DFT results

At the PBEsol level, Mo2RuCu (space group Fm-3m) shows a lowest optical phonon at the zone centre (negative if imaginary) of -123.0 cm⁻¹.
At the HSEsol level, ZrNb2Si2C5 (space group P3m1, no. 156) shows a lowest optical phonon at the zone centre (negative if imaginary) of 35.79 cm⁻¹.